DFT results

Within r2SCAN+rVV10, orthorhombic Cu₂ZnO₃ (space group No. 22) is found to have a largest atomic moment of 0.61 μB, a magnetisation of 0.00 T and a lead of parallel spins over the best other order of -26.3 meV per magnetic atom. triclinic Mn₂TiVO₆ (space group No. 1) was studied in r2SCAN+U, where its largest atomic moment equals 4.11 μB, its magnetisation equals 0.00 T and its lead of parallel spins over the best other order equals -15 meV per magnetic atom.